DFT results

Within HSE06, a sheet of SnSSe in C2/m (2 layers) is found to have an electron affinity of 5.09 eV.